Calculated properties

Within DD-r²SCAN, the (N_As–V_Ga) defect complex in ZB gallium(III) arsenide (in its lowest form at each charge) is found to have a charge-state transition level (2-/3-) referenced to the VBM of 0.69 eV, a pressure coefficient of the energy separation from the VBM up to the (-2/-3) level of -2 meV/GPa and a rate of change with pressure of E_C − E_T for the (-2/-3) level of 116 meV/GPa.

Y,H-codoped t-Hf0.5Zr0.5O2 (P42/nmc) with 6.25% Y on the cation sublattice and 3.12% H on the anion sublattice (stress-free, one quasi-random Hf15Zr15Y2O62H2 cell) was studied in HSE06 (remark: the same calculation in r2SCAN+rVV10 missed its lab check; functionals disagree widely), where its average clamped static dielectric constant equals 65.4, its smallest principal component of the clamped static dielectric tensor equals 19.7, its intermediate principal low-frequency dielectric constant at constant strain, ionic plus electronic equals 74.3 and its highest principal static k value at fixed strain equals 102.2.

An F atom (bonded to 3 Rh of the surface) of the adsorbed product of the step WF6 → WF5* + F* on clean Rh(111) (coverage 1.01 per nm²) was studied in r²SCAN on r²SCAN+rVV10 geometries (remark: the product may have lower forms), where its ground-state Bader charge of F equals -0.62 e, its Bader charge of F with the core hole (hole charge included) equals -0.04 e and its Bader electrons gained by the adsorbate upon core-hole creation (overestimates the charge transfer) equals 0.48.

Within HSE06 on r²SCAN+rVV10 geometries, Al0.67Sc0.33N with 4.17% of anion sites occupied by P, in the layered hexagonal form held flat (stress-free, one quasi-random Al32Sc16P2N46 cell) (remark: not checked against measurements) is found to have a ΔE relative to wurtzite of 149.2 meV per formula unit.

solid Mg2(hmds)2(C4H9)2 (C4H9 has SMILES [CH2-]CCC) (molecular crystal, space group C2/c, 2 formula units per primitive cell) was studied in rev-vdW-DF2, where its density ρ equals 1.066 g/cm³ and its unique-axis lattice constant equals 10.993 angstrom.

Within r²SCAN+rVV10//rev-vdW-DF2, the reaction HfCp2(NH)Cl2* → Hf(HCl)Cp2NCl* on Hf/N-terminated HfN(100) (remark: this method puts whole depositions too far uphill) is found to have a reaction energy for separately adsorbed reactants and products of 2.84 eV.

Within transition-state theory on r²SCAN+rVV10, the reaction O-SnI3* + H2O → O-SnI2(OH)* + HI (co-reactant's ligand exchange; following O-H* + SnI4 → O-SnI3* + HI; the grafted Sn is bonded to two O of the surface; one surface proton has also moved) on hydroxylated wurtzite ZnO(0001) with 5.6 bridging OH/nm² (1.08 nm² cell) (remark: this method missed its lab check on barriers; other bonds change too; the barrier may be largely the molecule's release from another site; the polar slab has an unscreened field; the saddle may be that of another motion) is found to have a log10 of the gas-surface reaction rate in s⁻¹ per free site at a reactant gas pressure of 1 Torr and 400 °C of -8.5, a base-10 logarithm of the rate constant (s⁻¹) at 100 °C, with the adsorbed state as the initial state of -23.4, a base-10 logarithm of the rate constant (s⁻¹) at 200 °C, with the adsorbed state as the initial state of -15.6, a base-10 logarithm of the rate constant (s⁻¹) at 300 °C, with the adsorbed state as the initial state of -10.5 and a base-10 logarithm of the rate constant (s⁻¹) at 400 °C, with the adsorbed state as the initial state of -6.9.

The reaction Zr-O + H2 → Zr-H + H-O of one molecule with one Zr-O bond in amorphous Zr2Al2O7 network (at one 2.16 Å bond picked as typical, with the attacked Zr bonded to 6 O, and the leaving O to 1 Al and 2 Zr at angles of 117° and 125° to the bond) was studied in r²SCAN+rVV10 (remark: a learned potential made the glass; other bonds change too; the attacked bond doesn't fully break), where its ZPE correction to the TS energy (relative to the gas-phase molecule and the empty glass) equals 0.18 eV and its ΔZPE of reaction (vs. free molecule + bare glass) equals 0.26 eV.

Within rev-vdW-DF2, solid Mn(C17H29)(C13H23) (C17H29 has SMILES CC(C)(C)c1cc(C(C)(C)C)[c-](C(C)(C)C)c1, C13H23 has SMILES C=C(C=C([CH2-])C(C)(C)C)C(C)(C)C) (molecular crystal, space group P21/c, 4 formula units per primitive cell) is found to have an average length of the Mn–C bonds of 2.300 angstrom, a minimum intermolecular H–H distance of 2.10 angstrom, a minimum intermolecular C–H distance of 2.73 angstrom and a minimum intermolecular C–C distance of 3.58 angstrom.

Within r²SCAN+rVV10, the band of the bend of CH bonded to two C (the 3rd highest in wavenumber of 9 such; 2 modes per cell) at the reacting site after the step O-H* + SiPh(OMe)3 → O-SiPh(OMe)2* + MeOH on hydroxylated α-Al2O3(0001), with 15.3 bridging OH per nm² (1.4 nm² cell) (remark: such values missed their lab check in r2SCAN+rVV10; the product may have lower forms) is found to have a position of the band's lowest-lying mode in the harmonic approximation of 1179 1/cm and a harmonic frequency ω of the band's highest-frequency mode of 1211 1/cm.

the reaction Cu(hfac)2* → Cu(hfac)* + hfac* on Al/Cu-terminated η2-CuAl(001) (axes b < c < a) (hfac: hexafluoroacetylacetonate) was studied in r²SCAN+rVV10//rev-vdW-DF2 (remark: the same calculation in rev-vdW-DF2 missed its lab check; it probably has a faster way to split; an earlier saddle may be higher), where its activation energy from the adsorbed reactant equals 0.53 eV and its transition-state energy referenced to the vapour-phase reactant equals -4.92 eV.

AlHCl on Al-terminated ZrAl3(110) with the ZrAl₃-type (D0₂₃) structure was studied in r²SCAN+rVV10//rev-vdW-DF2 (remark: the same calculation in rev-vdW-DF2 missed its lab check), where its formation energy relative to Al(s) and HCl(g) equals -1.94 eV.